Computed values

| crystal | symmetry | functional | result |
|---|---|---|---|
| Bi2Se3 | P21/m | r2SCAN + spin-orbit coupling | spin-orbit-induced spin splitting in the valence band 0.00 meV; spin-splitting parameter α of the valence band 0.00 eV Å; energy separation of the spin-split conduction bands 0.00 meV; spin-splitting parameter α of the conduction band 0.00 eV Å |
| KRbSe3Si | C2/m | r2SCAN + spin-orbit coupling | spin-orbit-induced spin splitting in the valence band 0.00 meV; spin-splitting parameter α of the valence band 0.00 eV Å; energy separation of the spin-split conduction bands 0.00 meV; spin-splitting parameter α of the conduction band 0.00 eV Å |
| metanatrolite (Na2Al2Si3O10) | C2 | r2SCAN + spin-orbit coupling | spin-orbit-induced spin splitting in the valence band 0.00 meV; energy separation of the spin-split conduction bands 0.00 meV |
| C14H10Cl2N2 | P2_1/c | r2SCAN + spin-orbit coupling | spin-orbit-induced spin splitting in the valence band 0.00 meV; spin-splitting parameter α of the valence band 0.00 eV Å; energy separation of the spin-split conduction bands 0.00 meV; spin-splitting parameter α of the conduction band 0.00 eV Å |
| Na2SiTe4Zn | I-42m | r2SCAN + spin-orbit coupling | spin-orbit-induced spin splitting in the valence band 28 meV; energy separation of the spin-split conduction bands 4 meV; spin-splitting parameter α of the conduction band 0.18 eV Å |
| ordered Ba0.5Ca0.5F2 | P4/mmm | r2SCAN + spin-orbit coupling | spin-orbit-induced spin splitting in the valence band 0.00 meV; spin-splitting parameter α of the valence band 0.00 eV Å; energy separation of the spin-split conduction bands 0.00 meV; spin-splitting parameter α of the conduction band 0.00 eV Å |
| P3RbZn4 | P4/mmm | r2SCAN + spin-orbit coupling | spin-orbit-induced spin splitting in the valence band 0.00 meV; spin-splitting parameter α of the valence band 0.00 eV Å; energy separation of the spin-split conduction bands 0.00 meV; spin-splitting parameter α of the conduction band 0.00 eV Å |
| CdF8Tl2 | C2/m | r2SCAN + spin-orbit coupling | spin-orbit-induced spin splitting in the valence band 0.00 meV; spin-splitting parameter α of the valence band 0.00 eV Å; energy separation of the spin-split conduction bands 0.00 meV; spin-splitting parameter α of the conduction band 0.00 eV Å |
| BLa3N2O3 | Pnma | r2SCAN + spin-orbit coupling | spin-orbit-induced spin splitting in the valence band 0.00 meV; spin-splitting parameter α of the valence band 0.00 eV Å; energy separation of the spin-split conduction bands 0.00 meV; spin-splitting parameter α of the conduction band 0.00 eV Å |
| C5H4ClNO | Fdd2 | r2SCAN + spin-orbit coupling | spin-orbit-induced spin splitting in the valence band 0.00 meV; energy separation of the spin-split conduction bands 0.00 meV |
| GeLaN2 | C2/c | r2SCAN + spin-orbit coupling | spin-orbit-induced spin splitting in the valence band 0.00 meV; spin-splitting parameter α of the valence band 0.00 eV Å; energy separation of the spin-split conduction bands 0.00 meV; spin-splitting parameter α of the conduction band 0.00 eV Å |
| In2KTe4Tl | I422 | r2SCAN + spin-orbit coupling | spin-orbit-induced spin splitting in the valence band 0.00 meV; energy separation of the spin-split conduction bands 110 meV |
| PbGeO3 | R-3 | r2SCAN + spin-orbit coupling | spin-orbit-induced spin splitting in the valence band 0.00 meV; spin-splitting parameter α of the valence band 0.00 eV Å; energy separation of the spin-split conduction bands 0.00 meV; spin-splitting parameter α of the conduction band 0.00 eV Å |
| Ba2PaSb3 | C2/m | r2SCAN + spin-orbit coupling | spin-orbit-induced spin splitting in the valence band 0.00 meV; spin-splitting parameter α of the valence band 0.00 eV Å; energy separation of the spin-split conduction bands 0.00 meV; spin-splitting parameter α of the conduction band 0.00 eV Å |
| AgScP2O7 | P21/c | r2SCAN + spin-orbit coupling | spin-orbit-induced spin splitting in the valence band 0.00 meV; spin-splitting parameter α of the valence band 0.00 eV Å; energy separation of the spin-split conduction bands 0.00 meV; spin-splitting parameter α of the conduction band 0.00 eV Å |
| KUO3Br | Cmcm | r2SCAN + spin-orbit coupling | spin-orbit-induced spin splitting in the valence band 0.00 meV; spin-splitting parameter α of the valence band 0.00 eV Å; energy separation of the spin-split conduction bands 0.00 meV; spin-splitting parameter α of the conduction band 0.00 eV Å |
| BaFrNbS4 | P2_1/m | r2SCAN + spin-orbit coupling | spin-orbit-induced spin splitting in the valence band 0.00 meV; spin-splitting parameter α of the valence band 0.00 eV Å; energy separation of the spin-split conduction bands 0.00 meV; spin-splitting parameter α of the conduction band 0.00 eV Å |
| Ga16S31Sr8 | P1 | r2SCAN + spin-orbit coupling | spin-orbit-induced spin splitting in the valence band 1 meV; energy separation of the spin-split conduction bands 0.00 meV |
| Ba2O6PtZr | Fm-3m | r2SCAN + spin-orbit coupling | spin-orbit-induced spin splitting in the valence band 0.00 meV; spin-splitting parameter α of the valence band 0.00 eV Å; energy separation of the spin-split conduction bands 0.00 meV; spin-splitting parameter α of the conduction band 0.00 eV Å |
| ordered Rb1.5Li0.5ThS3 | C2/m | r2SCAN + spin-orbit coupling | spin-orbit-induced spin splitting in the valence band 0.00 meV; spin-splitting parameter α of the valence band 0.00 eV Å; energy separation of the spin-split conduction bands 0.00 meV; spin-splitting parameter α of the conduction band 0.00 eV Å |
| B2KNbO6 | Pmn2_1 | r2SCAN + spin-orbit coupling | spin-orbit-induced spin splitting in the valence band 0.00 meV; energy separation of the spin-split conduction bands 7 meV; spin-splitting parameter α of the conduction band 0.09 eV Å |
| BaF6IrLi | P312 | r2SCAN + spin-orbit coupling | spin-orbit-induced spin splitting in the valence band 82 meV; energy separation of the spin-split conduction bands 52 meV |
| KO3Sb | Fd-3m | r2SCAN + spin-orbit coupling | spin-orbit-induced spin splitting in the valence band 0.00 meV; spin-splitting parameter α of the valence band 0.00 eV Å; energy separation of the spin-split conduction bands 0.00 meV; spin-splitting parameter α of the conduction band 0.00 eV Å |
| RbSr(CO3)F | P-6m2 | r2SCAN + spin-orbit coupling | spin-orbit-induced spin splitting in the valence band 0.00 meV; energy separation of the spin-split conduction bands 0.00 meV |